According to DFT (PBEsol), the neutral point defect V_Pt (next to 4 Fe, 4 Ni and 4 Pt) in Fe2CoPt3Ni2 (Pmmm) (supercell size: 32 atoms, reference: pure elements) has a defect formation enthalpy ΔH_f of 2.10 eV.

According to r2SCAN meta-GGA, the neutral point defect Na_i in Na2TiF6 (P-31m) (supercell size: 27 atoms, reference: pure elements) has a defect formation enthalpy ΔH_f of -1.16 eV.

At the r2SCAN meta-GGA level, the neutral point defect P_As (next to 2 Nb and 4 Ta) in Ta2Nb4As3P3 (Cm) (supercell size: 36 atoms, reference: pure elements) shows a defect formation enthalpy ΔH_f of -0.67 eV.

At the r²SCAN+SOC level, the neutral point defect V_Sn in Pt5SnP (P4/mmm) (supercell size: 28 atoms, reference: pure elements) (remark: doubtful: it includes the strain energy of another functional's geometry) shows a defect formation enthalpy ΔH_f of 1.07 eV.

At the r2SCAN meta-GGA level, the neutral point defect V_Al (site 1 of 2) in ordered Sc0.2Al0.8N (I-4m2) (supercell size: 50 atoms, reference: pure elements) shows a defect formation enthalpy ΔH_f of 9.19 eV.

According to DFT-LDA, the neutral point defect O_i in SrNiCuSi (P-6m2) (supercell size: 32 atoms, reference: pure elements) (remark: doubtful: it includes the strain energy of another functional's geometry) has a defect formation enthalpy ΔH_f of -4.68 eV.

At the DFT (PBEsol) level, the neutral point defect Hf_i in HfAs (R3m) (hafnium-rich, 28 atoms/cell) shows a defect formation enthalpy ΔH_f of 3.92 eV.

At the DFT-LDA level, the neutral point defect Mn_La in LaMnGe (P4/nmm) (supercell size: 24 atoms, reference: pure elements) (remark: doubtful: it includes the strain energy of another functional's geometry) shows a defect formation enthalpy ΔH_f of 2.32 eV.